DFT results

Calculations on orthorhombic TlCrBrCl2 (Cmcm, No. 63) with DFT (r2SCAN) yield a magnetic moment of 0.0 μB/atom.

With hybrid DFT (HSE06), we obtain for trigonal Mg4Hg2CdF12 (P-31m, No. 162) a calculated Eg of 4.4 eV.

Calculations on orthorhombic strontium azide (Fddd, No. 70) (compare: mixture) with LDA against the same mixture yield an E(compound) − E(competing-phase mixture) in DFT-LDA of -70 meV per atom.

With hybrid DFT (HSE06), we obtain for La2TeI4 (C2/m) a calculated direct gap Eg^dir of 1.87 eV.